Calculated properties

We ran HSE06 on Pb<sub>3</sub>Sn<sub>2</sub>S<sub>3</sub>Se<sub>2</sub> [R3m] (remark: doubtful: the cells may differ in a second way, such as a distortion that only some of them made, so their differences needn't come from the stated change) and found that its computed minimum direct band gap is 0.334 eV.
We ran PBEsol on AcKSe<sub>2</sub> [R-3m] ((0001) biaxial strain, ε = -1%) and found that its energy difference ΔE with respect to the unstrained lattice is 1.478 meV per atom and its mean biaxial stress (tension positive) is -0.713 GPa.
We ran optPBE-vdW on TiTaNi<sub>2</sub>Al<sub>4</sub> [Pmm2] and found that its formation energy from the elements is -0.31 eV/atom.
When theta-alumina ((001) biaxial strain, ε = +1%) is calculated with rigid-ion Morse (force field), the energy difference ΔE with respect to the unstrained lattice is 1.933 meV per atom and the mean biaxial stress (tension positive) is 3.474 GPa.